Calculated properties

When palladium substituting for silicon (PdSi) in 4H-carborundum (Wyckoff 2b site, 4-fold coordinated by C, mean neighbour distance 1.89 Å) is calculated with hybrid DFT (HSE06), the nearest-neighbour Pd–C distance, charge state +2 is 2.00 angstrom, the Pd displacement from the ideal lattice site, charge state +2 is 0.03 angstrom, the nearest-neighbour Pd–C distance, charge state +1 is 2.02 angstrom, the Pd displacement from the ideal lattice site, charge state +1 is 0.04 angstrom, the nearest-neighbour Pd–C distance, charge state 0 is 2.03 angstrom and the Pd displacement from the ideal lattice site, charge state 0 is 0.02 angstrom.